| crystal | symmetry | functional | result |
|---|---|---|---|
| Hf4Ti2Si3Ge | Amm2, No. 38 | r2SCAN meta-GGA | mean nearest-neighbour (NN) distance of germanium for a coordination number of 9 2.724 Å |
| Sc3Mn2IrSn2Ge | Pm, No. 6 | r2SCAN meta-GGA | mean nearest-neighbour (NN) distance of germanium for a coordination number of 9 2.777 Å; mean nearest-neighbour (NN) distance of tin for a coordination number of 9 2.856 Å |
| Sr2Pb2SiGe | Pmn21 | r2SCAN meta-GGA | mean nearest-neighbour (NN) distance of germanium for a coordination number of 9 3.256 Å |
| Zr4Ir4SiGe3 | Pm, No. 6 | r2SCAN meta-GGA | mean nearest-neighbour (NN) distance of germanium for a coordination number of 9 2.698 Å; mean nearest-neighbour (NN) distance of silicon for a coordination number of 9 2.660 Å |